{"compound": "clinoenstatite (magnesium metasilicate)", "method": "DFT (r2SCAN)", "electron mass (along c) [m_e]": 0.41, "electron mass (along b) [m_e]": 0.45, "electron mass (normal to the bc plane) [m_e]": 0.48}
{"compound": "Mg2Cu5Zn5", "space_group": "Pmmm", "method": "DFT (r2SCAN)", "mean Bader basin volume (Mg) [Å³]": 6.9, "mean Bader basin volume (Cu) [Å³]": 16.2, "mean Bader basin volume (Zn) [Å³]": 15.8}
{"compound": "C17H18N2O3", "space_group": "P-1, no. 2", "method": "r2SCAN+rVV10", "electron density of states mass [m_e]": 6.1, "effective density of conduction states at 300 K [per cm³]": 3.8e+20, "distance to the next conduction band [eV]": 0.05, "hole mass [m_e]": 10, "hole density of states mass [m_e]": 7.0, "effective density of valence states at 300 K [per cm³]": 4.7e+20}
{"compound": "CsDyCdTe3", "space_group": "Cmcm", "method": "r2SCAN+rVV10", "bulk over shear modulus": 1.51, "longitudinal sound speed [km/s]": 2.65, "transverse sound speed [km/s]": 1.57, "mean sound speed [km/s]": 1.74, "Debye temperature [K]": 156, "minimum lattice thermal conductivity [W/(m K)]": 0.29}